| formula | case | method | remark | dissociation energy at 0 K [eV] |
|---|---|---|---|---|
| SiH(OH)₂⁺ + H dissociation pathway of isolated SiH₂(OH)₂⁺ | - | ωB97M-V//ωB97X-D3(BJ) | not checked against measurements | 0.20 |
| the gas-phase dissociation AlMe(AsH3)⁺ → AlMe⁺ + AsH3 | - | ωB97M-V//ωB97X-D3(BJ) | not checked against measurements | 0.96 |
| the gas-phase dissociation SiCl3(acac)⁺ (in loosely held pieces) → SiCl2(acac)⁺ + Cl | acac: acetylacetonato | ωB97M-V//ωB97X-D3(BJ) | not checked against measurements | 0.14 |
| gas-phase dissociation RuCpMe⁺ → RuCp⁺ + CH3 | - | ωB97M-V//ωB97X-D3(BJ) | not checked against measurements | 1.71 |
| the gas-phase dissociation Sr(allyl)2⁺ → Sr(allyl) + allyl⁺ | - | ωB97M-V//ωB97X-D3(BJ) | not checked against measurements | 4.01 |
| anion dissociation (RhHF₂⁻ → RhF₂ + H⁻, gas phase) | - | ωB97M-V//ωB97X-D3(BJ) | not checked against measurements | 4.23 |
| the gas-phase dissociation Si(nBu)F3⁺ → SiF3 + nBu⁺ (rearranged) | - | ωB97M-V//ωB97X-D3(BJ) | not checked against measurements | 0.97 |
| anion dissociation (SeOF₂⁻ → SeF₂ + O⁻, gas phase) | - | ωB97M-V//ωB97X-D3(BJ) | not checked against measurements | 4.93 |
| anion dissociation (PH₂⁻ → PH + H⁻, gas phase) | - | ωB97M-V//ωB97X-D3(BJ) | not checked against measurements | 3.77 |
| HfCl₂(NH₂)⁻(g) → HfCl₂(g) + NH₂⁻(g) | - | ωB97M-V//ωB97X-D3(BJ) | not checked against measurements | 4.69 |
| gas-phase dissociation SiCl4(PMe3)⁺ (in loosely held pieces) → SiCl4⁺ + PMe3 | - | ωB97M-V//ωB97X-D3(BJ) | not checked against measurements | 3.93 |
| the gas-phase dissociation BHI2⁺ (rearranged) → BI2⁺ + H | - | ωB97M-V//ωB97X-D3(BJ) | not checked against measurements | 1.68 |